DFT (r2SCAN) gives YV2Fe5Co5 (space group No. 44) an average Y Bader charge of 1.67 e, an average V Bader charge of 0.77 e, an average Fe Bader charge of -0.23 e and an average Co Bader charge of -0.41 e.
r2SCAN+rVV10 gives C10H10FN2O2V (space group No. 15) an average N Bader charge of -1.36 e, an average H Bader charge of 0.11 e, an average V Bader charge of 2.23 e, an average C Bader charge of 0.19 e, an average O Bader charge of -0.89 e and an average F Bader charge of -0.72 e.